First-principles data

Nb4Zn (Fmmm)
functional: DFT (r2SCAN)
bulk modulus: 162 GPa

Y2IrIn8 (P4/mmm)
functional: DFT (r2SCAN)
bulk modulus: 73 GPa

Mn2Ga3 (P-3m1)
functional: DFT (r2SCAN)
bulk modulus: 79 GPa

Bi2MnPd3O8 (P-1)
functional: r2SCAN+U
bulk modulus: 111 GPa

V4OF11 (P1)
functional: r2SCAN+U
bulk modulus: 31 GPa

Zr2Ru (P4/mmm)
functional: DFT (r2SCAN)
bulk modulus: 141 GPa

CaZnAsF (P4/nmm)
functional: DFT (r2SCAN)
bulk modulus: 66 GPa

NdCuGa3 (I4mm)
functional: DFT (r2SCAN)
bulk modulus: 91 GPa

SrPdTe (P6_3/mmc)
functional: r2SCAN+rVV10
bulk modulus: 62 GPa

Ca2IrPtGe4 (Amm2)
functional: DFT (r2SCAN)
bulk modulus: 77 GPa

La2Fe2S5 (Cmc2_1)
functional: DFT (r2SCAN)
bulk modulus: 78 GPa

Na5Zr2F13 (C2/m)
functional: DFT (r2SCAN)
bulk modulus: 51 GPa

Dy3CuSiSe7 (P6_3)
functional: DFT (r2SCAN)
bulk modulus: 61 GPa

Th(C2O4)2·2H2O (C2/c)
functional: r2SCAN+rVV10
bulk modulus: 43 GPa

Ta4SeS (P4mm)
functional: r2SCAN+rVV10
bulk modulus: 92 GPa

Mg3Ni5O8 (R-3m)
functional: r2SCAN+U
bulk modulus: 191 GPa